DFT results

HSE06 gives the vacancy–F complex (Vac$_\text{Zn}$–F$_\text{O}$) in zincite (zinc oxide) (charge 0, spin 1/2, about C1 symmetry, nucleus: F with 3 Zn at 2.04 to 2.06 Å, part of the defect, 3.65 Å from the atom with the most spin) (remark: in a test radical the isotropic part was over 25% off the all-electron value) an isotropic ¹⁹F hyperfine coupling a of -1.15 MHz and an axial ¹⁹F hyperfine coupling b (A∥ = a + 2b) of 2.05 MHz.

ωB97M-V//r²SCAN+rVV10 predicts that the ligand transfer F* + SiCl2(CH3)2 → Cl* + SiFCl(CH3)2, which hands Cl to a top Mg atom (originally bonded to 5 F) on MgF$_{2}$(110) (simulation cell with a 1.58 nm² cross-section parallel to the surface) (remark: r2SCAN+rVV10 missed its lab check on barriers) has an activation barrier (from the adsorbed state) of 0.89 eV, a transition-state energy (relative to the separated reactants) of -0.15 eV and a reverse barrier (from the adsorbed products) of 0.82 eV.